rev-vdW-DF2 gives the saddle-point geometry for N migrating into the Si-terminated tetragonal WSi₂(112) surface (end states: most stable surface site and most stable subsurface site down to 2.15 Å, moving atom: the most weakly adsorbed of 4 N per cell (4.8 nm⁻²), others remain adsorbed) (remark: the saddle leads to a state with a displaced host atom) a maximum host-atom displacement induced by all N atoms in the cell of 0.61 Å and an E_strain of the host lattice (whole cell, due to all N atoms) of 2.44 eV.
rev-vdW-DF2 predicts that the transition state for O diffusion into Al/Ru-terminated RuAl(110) (10.5 O nm⁻² adsorbed layer with 8 atoms per cell, most weakly bound atom, between its lowest-energy site at depth 0 to 2.15 Å and that at depth 2.15 to 4.3 Å, other atoms of the layer left on the surface) has a maximum host-atom displacement induced by all O atoms in the cell of 0.94 Å and an E_strain of the host lattice (whole cell, due to all O atoms) of 3.57 eV.
rev-vdW-DF2 gives atomic H on the Si-terminated C49-TiSi2(021) surface (axes a < c < b, the most weakly bound atom of an adsorbed layer of 9.8 H atoms/nm² (8 per cell), with the others left on the surface, most stable site) (remark: the real surface would probably be partly covered by its own adatoms) a maximum host-atom displacement induced by all H atoms in the cell of 0.78 Å and an E_strain of the host lattice (whole cell, due to all H atoms) of 1.59 eV.
rev-vdW-DF2 gives subsurface interstitial N beneath the Mo/Si-terminated tetragonal MoSi₂(110) surface (most favorable subsurface site in the top 2.15 Å for the most weakly adsorbed atom at a coverage of 9.3 N atoms per nm² (5 per supercell), the rest left on the surface) (remark: the layer reconstructs the surface, and other reconstructions may be lower; a whole plane shifted sideways, so it may depend on the slab's size) a maximum host-atom displacement induced by all N atoms in the cell of 1.24 Å and an E_strain of the host lattice (whole cell, due to all N atoms) of 3.09 eV.